First-principles data

- clean monoclinic HfO2(001) surface, F atom (bonded to Mo, and to 2 Hf of the surface) of intact adsorbed MoF6, coverage 0.95 per nm²: r2SCAN on r2SCAN+rVV10 geometries (remark: the surface is metastable, as it has a lower form; partly dissociated, with a bond stretched by over 18%; at best metastable, as a reacted form is lower; a bond of the surface opens) ground-state QTAIM charge of F -0.74 e, final-state partial charge on F from Bader analysis, including the charge of the core hole -0.03 e, Bader electrons gained by the adsorbate upon core-hole creation (overestimates the charge transfer) 0.19
- reaction RuO(dmbd)* → Ru(dmbd)* + O* on Ru(10-11), dmbd: 2,3-dimethylbutadiene: harmonic transition-state theory on optB88-vdW//rev-vdW-DF2 (remark: the same calculation in rev-vdW-DF2 missed its lab check on barriers) lg(k_fwd/s⁻¹) at 200 °C 12.4, lg(k_fwd/s⁻¹) at 300 °C 12.5, lg(k_fwd/s⁻¹) at 400 °C 12.5, log10 of the reverse rate constant in s⁻¹ at 300 °C, per site at unit coverages 9.7
- Ga substituting for As near the interface of Al2O3 with the cation-terminated In0.5Ga0.5As(001) surface, 0.7 Å into the In0.5Ga0.5As from interface 2, the lower cation-terminated (001) face of In0.5Ga0.5As against Al2O3, at a site bonded to 2 Ga + 2 In: TASK (remark: one site in one model; includes a wider rearrangement of the stack; the defect moves or rebonds away from this site; not converged with the cell's size; the same calculation in HSE06 missed its lab check) defect effective U parameter centered on charge state +1 -0.37 eV
- HfZrO4 (Pc), C on O's site next to Si on Hf's site, polar orthorhombic phase, Hf and Zr in alternate (001) planes, charge +2, at a 4-fold site of O, C1 symmetry, local vibrational mode: the 2nd highest of 3, mainly a stretch of O-Si: r2SCAN meta-GGA (remark: its lab check passed, but had no case like this; may lie within the host's longitudinal optical band) mode frequency (harmonic) 826 1/cm, harmonic frequency with ¹³C substituted for ¹²C at the defect C atom 825 1/cm, harmonic vibrational frequency with silicon-30 substituted for the defect's silicon-28 atom 820 1/cm, harmonic LVM frequency with one ¹⁶O located 1.69 Å from the defect Si replaced by ¹⁸O 806 1/cm
- non-crystalline In-Ga oxide of metal composition In:Ga = 1:5, In atom (with a share of the trapped electrons; neighbours O at 2.14, 2.22, 2.23 and 2.31 Å; nearest metal Ga at 2.74 Å; 2.18 Å from the defect) at an O vacancy (charge 0; the missing O was bonded to 1 In and 2 Ga; nearest metals Ga at 1.6 Å, Ga at 2.1 Å, In at 2.2 Å, Ga at 3.0 Å and Ga at 3.3 Å): HSE06 on r2SCAN geometries (remark: such values missed their lab check, which had only other elements; a learned potential made the glass) indium-115 quadrupolar coupling C_Q -322 MHz, asymmetry parameter of the nuclear quadrupole interaction 0.27
- non-crystalline Ga-Zn oxide of metal composition Ga:Zn = 1:1, O atom (bonded to 2 Ga and 1 Zn; 3.96 Å from the defect) at interstitial H (charge +1; as a hydroxyl; nearest metals Ga at 2.4 Å, Zn at 2.6 Å, Ga at 2.7 Å, Zn at 2.9 Å and Ga at 3.1 Å): r2SCAN meta-GGA (remark: not checked against measurements; a learned potential made the glass; without the cell's charged background, about 0.2 eV higher per unit of positive charge; with the core hole its sign may differ) initial-state O 1s core-level binding energy shift relative to the O average in the defect-free film 0.17 eV, defect-induced initial-state shift in the O 1s binding energy of the same atom 0.09 eV
- HCOOH adsorbed on the clean Pt(111) surface, coverage 0.94 per nm², intact: r2SCAN+rVV10 q_ads (Bader, net) 0.06 e, change in surface work function due to the adsorbate -0.74 eV
- amorphous 3:2:1 indium-gallium-zinc oxide, O atom (neighbours Ga at 1.88 Å (which has 4 O), In at 2.22 Å (6 O), In at 2.23 Å (6 O), In at 2.35 Å (6 O)), defect-free, quenched sample 1, 1 eV broadening, energy scale calibrated to ZnO's measured peak: r2SCAN with half a core hole (remark: such values missed their lab check; a learned potential made the glass) E_onset (O K-edge, σ = 0.25 Mb) 532.02 eV, center of mass of the O K-edge XAS spectrum between 528 and 548 eV 538.39 eV, photon energy of the 1st of 2 absorption maxima at the oxygen K edge 534.4 eV, O K-edge XAS peak position (peak 2 of 2) 538.5 eV
- OH-terminated SiO2(101) (α-cristobalite, single silanols, 4.9 OH nm⁻²), etch step (*O)SiF(CH3)2 + HF(g) + H2O(g) → *OH + H2O(g) + SiF2(CH3)2(g) (HF breaking the last Si-O back bond, with H2O as the proton's relay), 1.63 nm² cell: rev-vdW-DF2//r2SCAN+rVV10 (remark: not checked against measurements) total binding energy of the two coadsorbed reactants relative to the free molecules and surface (negative if bound) -1.31 eV, E_rxn (non-interacting products minus non-interacting reactants) -0.05 eV, ΔE (separated reactants → adsorbed products) -1.19 eV, energy required to desorb both gaseous products 1.13 eV
- aqueous conversion of [Pt(C3H2O4)(OH)(H2O)]⁻ (square planar, singlet, ligand bound by 2 carboxyl O) to [Pt(C3H3O4)(OH)2(H2O)]⁻ (square planar, singlet, ligand bound by 1 carboxyl O, protonated at carboxyl O), balanced by liquid water; ligand, in any protonation state: malonate: r2SCAN-D4/SMD//B3LYP-D4 with no outer waters (remark: not checked against measurements) standard-state Gibbs free energy change (25 °C) 27.7 kJ mol⁻¹
- Pt(111)/w-AlN(0001)/Pt(111) capacitor in short circuit, 8 cation planes thick, fcc Pt strained to fit the film, abrupt single-domain model, with 1/3 N removed and 1/3 O added for each outermost cation at its top interface, polarized toward the top interface, at the interface that the polarization points away from: r2SCAN+rVV10 (remark: not checked against measurements; an electrode reconstructed) interlayer spacing between the last cation layer of the film and the first electrode layer 2.63 Å, rumpling of the electrode's first atomic plane 0.33 Å, electrode Bader charge (half nearest the interface) 1.21 e/nm², mean N Bader charge (outermost N sites of the film) -1.95 e, furthest extent of the film's nitrogen beyond its last cation layer towards the electrode 0.52 Å
- Pt2 cluster adsorbed on monolayer MoTe2, lowest form found, unreacted with the surface: r2SCAN+rVV10 (remark: this method missed its lab check) Eb/n relative to isolated adatoms (positive = attractive) -0.02 eV, energy to remove one atom from the cluster as an isolated adatom -0.04 eV, E/atom above the bulk metal 2.51 eV, mean adsorption energy per atom relative to free atoms (positive = exothermic) 3.60 eV
- P42/nmc tetragonal polymorph of ZrO2 with 1.56% of the anion sites substituted by N and 1.56% by H, stress-free, Zr32O62NH cell: DFT (PBEsol) (remark: the same calculation in r2SCAN+rVV10 missed its lab check) energy relative to the polar orthorhombic Pca2_1 phase 24.4 meV per formula unit
- hexagonal Hf (P63/mmc, No. 194), Pd diffusion via vacancies, on Hf's site, paired with a vacancy of Hf: r2SCAN meta-GGA magnetic moment of Pd in the lowest-energy state 0.02 μB, ground-state relaxation volume -18.1 Å^3, minimum Pd-Hf distance in the ground state 2.97 Å
- clean Si0.5Ge0.5(100)-p(2×2) with buckled dimers, O atom (in OH; bonded to H, and to Si and Ge of the surface) of reacted H2O2 (split into OH (on Ge and Si) and OH (on Si)), coverage 0.82 per nm²: PBEsol ΔSCF on r2SCAN+rVV10 geometries (remark: one random arrangement of the alloy; other products may be lower) O 1s core-level binding energy (CLBE, from the surface's pre-adsorption vacuum level, aligned to one measured peak) 538.04 eV
- gas-phase reaction HfCp2Cl2 + Si(NH2)4 → Hf(NH2)Cp2Cl + SiCl(NH2)3, second reactant: a molecular model of an amino group; surface modeled: silicon nitride: ωB97X-D3(BJ) length of the reacting Hf–Cl bond in the first reactant 2.41 Å, Hf–Cl Mayer bond order in the first reactant (reacting bond) 1.03, q_Hirshfeld(Hf) in the first reactant 0.51 e, length of the reacting Si–N bond in the second reactant 1.72 Å, second-reactant Mayer bond order for the Si–N bond that undergoes reaction 1.18, Hirshfeld atomic charge q(Si) in the second reactant 0.46 e
- NH2/NH-terminated β-Si3N4(0001) (6.0 NH2 nm⁻², 6.0 NH nm⁻²), band of the rock of CH3 bonded to C (mixed with the rock of CH2 bonded to C and Ru; the lower in wavenumber of 2 such; 2 modes per cell) at the reacting site after the step Ru(dmbd)(CO)3 → Ru(dmbd)(CO)2* + CO (dmbd = 2,3-dimethylbutadiene), 1.5 nm² cell: rev-vdW-DF2 (remark: not checked against measurements; the product may have lower forms) IR intensity per cell with the field normal to the surface 0.7 km/mol
- regular Si-O bond near the HfO2/Si(001) interface, 0.4 Å into the Si from interface 1, the upper (001) face of Si against HfO2, total charge 0, reaction: among the atoms of Si-O + HF, a step that breaks Si-O, Hf-O, O-Hf, O-H, Hf-F, Hf-O, O-Hf, Hf-O and Hf-F and forms Si-F, O-H, O-Hf, O-Hf, Hf-O, Hf-O and O-Hf: r2SCAN meta-GGA (remark: one path at one site in one model; a more direct path may be much lower; may include a change elsewhere in the stack; not checked against measurements) TS energy referenced to the separated reactants, neutral site and gas-phase HF 1.69 eV
- amorphous In-Ga-Zn oxide (In:Ga:Zn = 3:1:1), In atom (neighbours O at 2.00, 2.03, 2.04 and 2.16 Å; nearest metal Ga at 3.07 Å; 2.23 Å from the defect) at an O vacancy (charge +2; the missing O was bonded to 4 In; nearest metals In at 2.2 Å, In at 2.5 Å, In at 2.6 Å, In at 2.7 Å and In at 3.1 Å): r2SCAN meta-GGA (remark: such values missed their lab check, which had only other elements; a learned potential made the glass) indium-115 quadrupolar coupling C_Q 426 MHz, asymmetry parameter of the nuclear quadrupole interaction 0.80
- HCHO adsorbate on the Ir(111) slab with a pre-existing adlayer of 1.9 Cp rings/nm², 1.61 nm² cell: optB88-vdW//rev-vdW-DF2 (remark: the same calculation in rev-vdW-DF2 missed its lab check on clean surfaces; the layer has a lower arrangement that the search missed) surface binding energy of the adsorbate, Eb (negative if bound) -1.02 eV
- non-crystalline In-Zn oxide of metal composition In:Zn = 1:2, O atom (bonded to 1 In and 3 Zn; 3.11 Å from the defect) at an O vacancy holding one H (charge +1; as H on metal; the missing O was bonded to 3 Zn; nearest metals Zn at 1.7 Å, Zn at 1.8 Å, Zn at 2.7 Å, Zn at 2.9 Å and Zn at 3.2 Å): r2SCAN meta-GGA (remark: such values missed their lab check; a learned potential made the glass) ¹⁷O QCC (C_Q) 1.26 MHz, asymmetry parameter of the nuclear quadrupole interaction 0.15
- NiSi (Pnma), Rh migration by the interstitial mechanism, axes b < a < c: PBEsol on r2SCAN geometries (remark: not checked against measurements) Em along [010] 2.76 eV, migration barrier within the (001) plane 3.26 eV, upper bound on the barrier to 3D long-range migration, Em 3.26 eV, formation energy of the highest transition state for Rh migration, referenced to bulk Rh 2.98 eV, energy of the true interstitial relative to the lowest-energy configuration, in which it occupies a host site 1.71 eV, migration barrier for purely interstitial diffusion, without occupying a host lattice site 1.51 eV
- oxygen vacancy in amorphous In–Ga–Zn–O (In:Ga:Zn = 2:1:1), 171-atom sample no. 4: HISS + transition-state theory with r2SCAN prefactors (remark: a learned potential made the glass; not checked against measurements; corrected for the glass's own relaxation) log10 diffusion coefficient (cm²/s) of the defect with charge +2 at T = 100 °C -17.2, log10 diffusion coefficient (cm²/s) of the defect with charge +2 at T = 200 °C -13.9, log10 diffusion coefficient (cm²/s) of the defect with charge +2 at T = 300 °C -11.8, log10 diffusion coefficient (cm²/s) of the defect with charge +2 at T = 400 °C -10.4
- 4H-SiC (P63mc, No. 186), Be-for-Si substitution next to a Ti-for-Si substitution, 4H polytype, charge -1, spin 1/2, on the hexagonal site of Si and the quasi-cubic site of Si, about C1 symmetry, nucleus: Si with 4 C at 1.86 to 1.90 Å, 1.86 Å from the atom with the most spin, the highest in isotropic coupling's size of 3 such: r2SCAN on HSE06 geometries Voronoi spin population of the atom 0.003 electrons